Simulation summary

ilmenite SnCdO3 / HSE06 / calculated lowest direct bandgap: 2.87 eV [measured: band gap = 3.07 eV (ilmenite)]
Li7NbO6 (space group P1) / HSE06 / calculated lowest direct bandgap: 5.72 eV / calculated band-gap energy (incl. SOC): 5.50 eV / mass per unit volume: 3.17 g/cc / energy above the lowest-energy combination of other phases: 20 meV per atom
MnCeBa2O5 (space group Imma) / r2SCAN+U / calculated lowest direct bandgap: 1.43 eV
RbYTe2 (space group P63/mmc) / HSE06 / calculated lowest direct bandgap: 2.91 eV / calculated band-gap energy (incl. SOC): 1.73 eV
MgV3O9 (space group C2/c) / HSE06 / calculated lowest direct bandgap: 1.17 eV
HgCu2O4 (space group I4_1/a) / r2SCAN+rVV10 / calculated lowest direct bandgap: 0.50 eV / calculated band-gap energy (incl. SOC): 0.43 eV
ScGeTe3 (space group R-3) / r2SCANh / calculated lowest direct bandgap: 1.76 eV / calculated band-gap energy (incl. SOC): 0.99 eV / mass per unit volume: 5.12 g/cc / energy above the lowest-energy combination of other phases: -39 meV per atom
Sb2O2S (space group Pnnm) / HSE06 / calculated lowest direct bandgap: 2.05 eV / mass per unit volume: 5.90 g/cc / energy above the lowest-energy combination of other phases: 139 meV per atom
CaGe4O9 (space group P321) / HSE06 / calculated lowest direct bandgap: 5.19 eV
BaAg2Te2 (space group Pnma) / HSE06 / calculated lowest direct bandgap: 1.47 eV / calculated band-gap energy (incl. SOC): 1.31 eV
InBa4SbO8 (space group Cmmm) / HSE06 / calculated lowest direct bandgap: 4.30 eV / calculated band-gap energy (incl. SOC): 4.22 eV
Hg3SeS2 (space group C2) / HSE06 / calculated lowest direct bandgap: 2.09 eV